Simulation summary

TiMoN2 (P-6m2) was studied in PBEsol, where its formation enthalpy equals -1.25 eV atom⁻¹.
ordered In0.5Ga0.5Se0.5Te0.5 (#160) was studied in r²SCAN+D3(BJ) (remark: doubtful: it includes the strain energy of another functional's geometry), where its formation enthalpy equals -0.48 eV atom⁻¹.
rock-salt VN was studied in LDA, where its formation enthalpy equals -1.44 eV atom⁻¹. Measurements on VN (Fm-3m) find a formation enthalpy of -217 kJ/mol, or -1.12 eV/atom (cubic).
Hf2GeSiO8 (Imm2) was studied in revTPSS, where its formation enthalpy equals -2.74 eV atom⁻¹.
WTa3S7Se (#156) was studied in LDA (remark: doubtful: it includes the strain energy of another functional's geometry), where its formation enthalpy equals -1.12 eV atom⁻¹.
Within PET-OMat-S (machine-learned potential), AlSb (#216) is found to have a formation enthalpy of -0.15 eV atom⁻¹. Measurements on it find a formation enthalpy of -50.2 kJ/mol (cubic, 298 K).
Within r2SCAN, BaPbRu2O6 (I-42m) (remark: doubtful: it includes the strain energy of another functional's geometry) is found to have a formation enthalpy of -1.58 eV atom⁻¹.
Ca3Hf3Cd2C2 (#115) was studied in SCAN (remark: doubtful: it includes the strain energy of another functional's geometry), where its formation enthalpy equals -0.14 eV atom⁻¹.
Mg2Cd2HgSe5 (P3m1) was studied in RPBE (remark: doubtful: it includes the strain energy of another functional's geometry), where its formation enthalpy equals -0.82 eV atom⁻¹.
TaNbP2 (P-3m1) was studied in PW91 (remark: doubtful: it includes the strain energy of another functional's geometry), where its formation enthalpy equals -0.72 eV atom⁻¹.
Ga7P4Sb3 (#8) was studied in PET-MAD-S 1.6 (machine-learned potential), where its formation enthalpy equals -0.34 eV atom⁻¹.
Ga2TeS (P4/mmm) was studied in MACE-MPA-0 (machine-learned potential), where its formation enthalpy equals -0.03 eV atom⁻¹.
Within PBEsol, AlBNAs (P3m1) is found to have a formation enthalpy of -0.61 eV atom⁻¹.
MgPtAgGa (#216) was studied in MACE-MPA-0 (machine-learned potential), where its formation enthalpy equals -0.35 eV atom⁻¹.
Within PET-OMat-S (machine-learned potential), YB2C2 (#127) is found to have a formation enthalpy of -0.50 eV atom⁻¹.
Within PET-OMat-S (machine-learned potential), CdCr2S4 thiospinel is found to have a formation enthalpy of -0.71 eV atom⁻¹.